Crystal, Symmetry, Functional, Magnetic moment per atom [Bohr magnetons per atom]
phosphoryl nitride (PON), #19, r²SCAN, 0.0